Simulation summary

With r²SCAN+rVV10, we obtain for titanium aluminide (101) in contact with Sr-terminated orthorhombic perovskite-structured strontium zirconate (101) (remark: this method failed a lab check: a work of adhesion's change between two substrates) an interface separation energy of 1.20 J/m², a work of adhesion W_ad (at most 2γ_metal) of 1.20 J/m² and a wetting angle of 115 degrees. With r²SCAN with HSE06 band edges, we obtain for Pd₃B on an AlGaAs₂(001) substrate (remark: this method failed its lab check) an E_c − E_F at the interface of 0.99 eV and an E_F − E_v at the interface of 0.75 eV. With DFT (r2SCAN), we obtain for YGa2 on SiGe(110) an interfacial energy per unit area (γ_int) of 0.51 J/m². With r²SCAN+rVV10, we obtain for K2NiF4-type Ba₂ZrS₄(001) on cubic cadmium telluride (110) a work of separation per unit area of 0.34 J/m², a shortest nearest-neighbour distance across the interface of 2.58 Å and a dipole-induced potential shift at the interface of -1.24 eV. With r²SCAN with hybrid band edges, we obtain for Sr₀.₈Ti₀.₂O₁.₂/gallium nitride (remark: a learned potential made the glass) a valence band discontinuity ΔE_v (positive if higher in GaN) of 0.203 eV. With r²SCAN+rVV10, we obtain for α-Ga(111) on rhombohedral germanium telluride (112̄0) a shortest nearest-neighbour distance across the interface of 2.68 Å and a dipole-induced potential shift at the interface of -0.19 eV. With r²SCAN with HSE06 band edges, we obtain for Os on Ga2AsSb(001) (remark: this method failed a lab check: a barrier's change between two contacts on one III–V crystal; this method failed a lab check: a barrier's change between two nitrides or other such compounds on Si or Ge) an E_c − E_F at the interface of 0.04 eV and an E_F − E_v at the interface of 0.37 eV. Calculations on delafossite PtCoO₂(011̄2) on monoclinic hafnium oxide (111̄) with r²SCAN+rVV10 (remark: this method failed a lab check: work of separation) yield a work of separation per unit area of 1.72 J/m². With r²SCAN+rVV10 with HSE06 band edges, we obtain for A15 tungsten(110) on top of cubic beryllium selenide (110) (remark: this method failed a lab check: a barrier's change between two metals on one substrate) an E_c − E_F at the interface of 1.60 eV and an E_F − E_v at the interface of 1.73 eV. With DFT (r2SCAN), we obtain for hafnium monosilicide on a silicon(100) substrate, with segregated Pt an interfacial energy per unit area (γ_int) of 1.15 J/m². With r²SCAN with hybrid band edges, we obtain for DyO₁.₀₉N₀.₂₇/gallium nitride (remark: a learned potential made the glass; this method failed a lab check: barrier for electrons; 4f levels left out) a conduction band discontinuity ΔE_c (positive if higher in DyO1.09N0.27) of 1.011 eV. Calculations on β-Al₁.₅In₀.₅O₃/β-Al₀.₇₅Ga₁.₂₅O₃ grown on β-Ga₂O₃(001) with a dielectric-dependent hybrid + spin-orbit coupling (remark: this method failed a lab check: barrier for holes) yield a valence band discontinuity ΔE_v (positive if higher in β-Al₁.₅In₀.₅O₃) of -0.196 eV.